First-principles data

With RPBE//rev-vdW-DF2, we obtain for HI adsorbed on the Mo(110) surface precovered with 1.7 × 10^14 C₆H₆/cm² (slab cell with a surface area of 1.75 nm²) (remark: the same calculation in rev-vdW-DF2 missed its lab check on clean surfaces) an E_ads (negative if bound) of -0.22 eV.

With r2SCAN-D4//ωB97X-D3(BJ), we obtain for gaseous CrCp(CO)(NO) (name: carbonyl(cyclopentadienyl)(nitrosyl)chromium) (remark: not checked against measurements; a ground state's spin is unsure) an IP_ad of 7.21 eV.